a-In–Ga–Zn–O with cation ratio In:Ga:Zn = 2:1:1, In atom (bonded to 5 O; 2.98 Å from the defect) at interstitial H (charge +1; as a hydroxyl; nearest metals In at 2.6 Å, In at 2.8 Å, In at 2.8 Å, In at 3.0 Å and Ga at 3.1 Å) | r²SCAN (remark: not checked against measurements; a learned potential made the glass; without the cell's charged background, about 0.2 eV higher per unit of positive charge; with the core hole its sign may differ) | In 1s binding energy shift without final-state effects, relative to the In average in the defect-free film: 0.28 eV | defect-induced initial-state shift in the In 1s binding energy of the same atom: 0.05 eV